First-principles data

CaSi2 [P63/mmc, #194] by r2SCAN => density 2.54 g/cm³, cohesive energy 4.16 eV/atom, states at Fermi level 0.314 per eV per atom; vs measured: CaSi2 (R-3m): density 2.5 g/cm³ (298 K)
Al3AsP2 [I-4m2, #119] by HSE06 => calculated least direct gap 2.56 eV, calculated band gap with spin-orbit coupling 2.10 eV, density 2.83 g/cm³, energy above competing phases 7 meV/atom
ordered Ge0.5Si0.5F3 [C2/c, #15] by r²SCAN+rVV10 => density 3.84 g/cm³, energy above competing phases 13 meV/atom, cohesive energy 4.69 eV/atom
cubic perovskite BaRuO3 [Pm-3m, #221] by PBEsol => phonon-limited resistivity at 300 K along the best direction 28.73 μΩ cm, mean spin polarisation of a current that phonons alone scatter -73 %, size of the mean spin polarisation of a current that phonons alone scatter 73 %, largest spin polarisation along any direction of a current that phonons alone scatter 73 %
ScTi2B2N2 [R-3m, #166] by r²SCAN, harmonic => lowest optical phonon at Γ (negative if imaginary) by r2SCAN 205 cm⁻¹, highest phonon at Γ without the LO shift by r2SCAN 885 cm⁻¹, lowest phonon among the waves that double the cell (negative if imaginary) by r2SCAN 121 cm⁻¹, most imaginary phonon (negative, or 0 if there is none) by r2SCAN 0 cm⁻¹, top of the phonon spectrum by r2SCAN 885 cm⁻¹, mean phonon frequency by r2SCAN 467 cm⁻¹
ordered InTe0.125S0.875 [R3m, #160] by r²SCAN+rVV10 => shear modulus 15 GPa, Young's modulus 38 GPa
TaNbO3F3 [R3m, #160] by PBEsol => bulk modulus 156 GPa
SrAl2O(BO3)2 [R32, #155] by HSE06 => calculated least direct gap 6.42 eV
GeSb2Te4 [C2/m, #12], carriers: holes, per-atom: 0.05 by r2SCAN => superconducting temperature with 0.05 holes per atom in r2SCAN 0.8 K, superconducting temperature by anisotropic theory with 0.05 holes per atom in r2SCAN 0.8 K, electron-phonon coupling λ with 0.05 holes per atom in r2SCAN 0.46, logarithmic mean energy of the phonons that couple with 0.05 holes per atom in r2SCAN 8.5 meV
ZnBeSi2N4 [P21, #4] by HSE06 => magnetic moment 0.00 μB per atom
Cs2ZnSnTe4 [C2/c], temperature: 300 by r²SCAN+rVV10 => lattice thermal conductivity along c at 300 K by the Boltzmann equation in r2SCAN 0.20 W/(m K)
MgHf(BO3)2 [R-3] by HSE06 => calculated least direct gap 6.95 eV, calculated band gap with spin-orbit coupling 6.77 eV